According to CHGNet 0.3.0 (machine-learned potential), Zn₂SeTe in P-4m2 (+1.5% uniaxial strain along [001]) has a strain energy of 0.450 meV per atom and a uniaxial tensile stress (negative in compression) of 0.295 GPa.

At the DFT (PBEsol) level, Sc₂SnSe₄ in Fd-3m (remark: without LO-TO splitting) shows a highest-frequency Γ mode without LO–TO splitting of 267 cm-1.

According to rVV10, PtV₂S₄Se₂ in C2/m has a DOS within ~0.2 eV of E_F of 0.237 states/eV per atom, a G_VRH of 21.38 GPa, a VRH-averaged elastic modulus E of 55.47 GPa and a ν (Hill average) of 0.298.

At the hybrid DFT (HSE06) level, Sr4SnS5 in R-3m shows a volume per atom of 27.1 Å³ per atom.

According to DFT (r2SCAN), TaNbCu₃Ti₃ in P4mm has a ΔE_f of 0.06 eV atom⁻¹.

At the HSE12 level, MnPd₅P in P4/mmm shows a calculated band gap E_g of 0.00 eV.

At the DD-RSH-CAM level, nitrogen dioxide in Im-3 shows a calculated band gap E_g of 7.95 eV.

At the DFT (PBEsol) level, Lu₂B₂O₄SeS in Cm shows a G_VRH of 20.21 GPa, a VRH-averaged elastic modulus E of 54.59 GPa, a ν (Hill average) of 0.351, a v_L (polycrystal) of 4.138 km s⁻¹ and an aggregate shear-wave velocity V_S of 1.985 km s⁻¹.

When SnGeS3 (monoclinic, P21/c) is measured, the density is 3.879 g/cm³ (calculated from X-ray cell). At the rVV10 level, SnGeS₃ in R-3 shows a D_calc of 4.017 g/cc, an average nearest-neighbour interatomic distance of 2.506 angstrom, a lattice parameter a of 6.405 angstrom, a unit-cell parameter c of 20.07 angstrom and a mean S-site bond distance (CN = 3) of 2.547 angstrom.

At the MACE-MPA-0+D3(BJ) (machine-learned potential) level, Ca4Bi6O13 in Amm2 shows a volume per atom of 16.1 Å³ per atom.

According to WC, cubic calcium fluoride (+0.75% uniaxial strain along [110]) has a strain energy of 0.234 meV per atom and a uniaxial tensile stress (negative in compression) of 0.728 GPa.

According to hybrid DFT (HSE06), ZnCd₂Se₃ in P3m1 (-3% uniaxial strain along [0001]) has a lowest optical phonon frequency at Γ (imaginary shown as negative) of 23.71 cm-1.

According to MS-PBEl, Mg₆ZnAl in Pm-3 has a ΔE_f of 0.02 eV atom⁻¹.

According to DFT (PBEsol), SrTi₂Pt₂ in I4/mmm has a lowest optical phonon frequency at Γ (imaginary shown as negative) of 108.7 cm-1, an ab-plane electron-phonon resistivity at 300 K of 17.14 μΩ·cm, a c-axis resistivity due to electron-phonon scattering at 300 K of 36.70 μΩ·cm, an electron-phonon coupling strength λ of 0.211 and a conduction-electron mean free path at 300 K of 9.193 nm.

According to hybrid DFT (HSE06), Pd₂Ni in I4/mmm (+2% uniaxial strain along [001]) has a volume per atom of 14.1 Å³ per atom.

At the PET-OMat-S (machine-learned potential) level, AlTlBiAsTe4 in P2/m shows a ΔE_f of -0.07 eV atom⁻¹.